{"compound": "Pt4Cu15Au", "space_group": "P4/mmm", "method": "r2SCAN", "colour CIELAB (L*)": 84, "colour CIELAB (a*)": 2, "colour CIELAB (b*)": 5, "colour CIELAB (C*)": 5}
{"compound": "Sr2Pd4ZnGe3", "space_group": "P-4m2", "method": "r2SCAN", "colour CIELAB (L*)": 83, "colour CIELAB (a*)": -5, "colour CIELAB (b*)": 12, "colour CIELAB (C*)": 14}
{"compound": "VNiPt", "space_group": "Imm2", "method": "r2SCAN", "colour CIELAB (L*)": 84, "colour CIELAB (a*)": -1, "colour CIELAB (b*)": -4, "colour CIELAB (C*)": 4}
{"compound": "TiV2B6", "space_group": "P6/mmm", "method": "r2SCAN", "colour CIELAB (L*)": 77, "colour CIELAB (a*)": 1, "colour CIELAB (b*)": 0.00, "colour CIELAB (C*)": 1}
{"compound": "YSc2MgPt2", "space_group": "P-3m1", "method": "r2SCAN", "colour CIELAB (L*)": 75, "colour CIELAB (a*)": -1, "colour CIELAB (b*)": 12, "colour CIELAB (C*)": 12}
{"compound": "Ag2ZnSnTe4", "space_group": "I-42m", "method": "r2SCAN+rVV10", "colour CIELAB (L*)": 60, "colour CIELAB (a*)": 2, "colour CIELAB (b*)": -6, "colour CIELAB (C*)": 6}
{"compound": "La5RuIn2", "space_group": "Pbam", "method": "r2SCAN", "colour CIELAB (L*)": 79, "colour CIELAB (a*)": -1, "colour CIELAB (b*)": 2, "colour CIELAB (C*)": 2}
{"compound": "ThRhP", "space_group": "P63/mmc", "method": "r2SCAN", "colour CIELAB (L*)": 72, "colour CIELAB (a*)": -1, "colour CIELAB (b*)": -11, "colour CIELAB (C*)": 11}
{"compound": "Ca8Au2Sn", "space_group": "C2/m", "method": "r2SCAN", "colour CIELAB (L*)": 79, "colour CIELAB (a*)": 5, "colour CIELAB (b*)": 4, "colour CIELAB (C*)": 6}
{"compound": "GdOs2", "space_group": "P63/mmc", "method": "r2SCAN", "colour CIELAB (L*)": 82, "colour CIELAB (a*)": 2, "colour CIELAB (b*)": 3, "colour CIELAB (C*)": 4}
{"compound": "Ba3Zn2Ga9", "space_group": "Immm", "method": "r2SCAN", "colour CIELAB (L*)": 83, "colour CIELAB (a*)": 1, "colour CIELAB (b*)": 0.00, "colour CIELAB (C*)": 1}
{"compound": "Sc3Ga2", "space_group": "P4/mbm", "method": "r2SCAN", "colour CIELAB (L*)": 74, "colour CIELAB (a*)": 8, "colour CIELAB (b*)": 9, "colour CIELAB (C*)": 12}
{"compound": "Y3Co4B4C3", "space_group": "I4/mmm", "method": "r2SCAN", "colour CIELAB (L*)": 77, "colour CIELAB (a*)": 1, "colour CIELAB (b*)": 2, "colour CIELAB (C*)": 2}
{"compound": "V6GaSn", "space_group": "Pm-3", "method": "r2SCAN", "colour CIELAB (L*)": 80, "colour CIELAB (a*)": -2, "colour CIELAB (b*)": 2, "colour CIELAB (C*)": 3}
{"compound": "La3Ru2Cu", "space_group": "P4/mmm", "method": "r2SCAN", "colour CIELAB (L*)": 80, "colour CIELAB (a*)": -1, "colour CIELAB (b*)": 1, "colour CIELAB (C*)": 2}
{"compound": "MgPd6As", "space_group": "P4/mmm", "method": "r2SCAN", "colour CIELAB (L*)": 84, "colour CIELAB (a*)": -1, "colour CIELAB (b*)": 0.00, "colour CIELAB (C*)": 1}
{"compound": "LaY2Al2", "space_group": "P4/mbm", "method": "r2SCAN", "colour CIELAB (L*)": 75, "colour CIELAB (a*)": 1, "colour CIELAB (b*)": 0.00, "colour CIELAB (C*)": 1}
{"compound": "LaAgIn3", "space_group": "C2/m", "method": "r2SCAN", "colour CIELAB (L*)": 85, "colour CIELAB (a*)": 0.00, "colour CIELAB (b*)": 1, "colour CIELAB (C*)": 1}
{"compound": "Sr2Ir5Si4", "space_group": "Fmmm", "method": "r2SCAN", "colour CIELAB (L*)": 75, "colour CIELAB (a*)": 5, "colour CIELAB (b*)": 4, "colour CIELAB (C*)": 6}
{"compound": "La3Ni2Cu2Si4", "space_group": "Immm", "method": "r2SCAN", "colour CIELAB (L*)": 70, "colour CIELAB (a*)": 0.00, "colour CIELAB (b*)": 1, "colour CIELAB (C*)": 1}
{"compound": "Rh4InAs3", "space_group": "Imm2", "method": "r2SCAN", "colour CIELAB (L*)": 77, "colour CIELAB (a*)": 0.00, "colour CIELAB (b*)": 7, "colour CIELAB (C*)": 7}
{"compound": "ZrCuZn11", "space_group": "C2/m", "method": "r2SCAN", "colour CIELAB (L*)": 79, "colour CIELAB (a*)": 4, "colour CIELAB (b*)": -3, "colour CIELAB (C*)": 5}
{"compound": "Ni6SbAs", "space_group": "P4/mmm", "method": "r2SCAN", "colour CIELAB (L*)": 82, "colour CIELAB (a*)": 1, "colour CIELAB (b*)": 12, "colour CIELAB (C*)": 12}
{"compound": "Ta3PdCu", "space_group": "I4mm", "method": "r2SCAN", "colour CIELAB (L*)": 78, "colour CIELAB (a*)": 0.00, "colour CIELAB (b*)": 2, "colour CIELAB (C*)": 2}